{"formula": "ferroelectric lithium niobate", "case": "Ga replacing Li", "xc": "DFT-HSE06", "full width at half maximum of the emission band at 300 K for hole capture at charge +1 [eV]": 0.60}